First-principles data

Crystal  Symmetry  Theory  Density of states within about 0.2 eV of the Fermi energy [states/eV per atom]
Ag3Cu3Sn2  Pmm2  DFT-LDA  0.255